First-principles data

Calculations on Mn4Fe2GeSi in P-4m2 with PBEsol+DMFT yield a largest persistent d-electron local moment in the paramagnet of 2.444 μB and a maximum equal-time d-shell moment of 2.850 μB.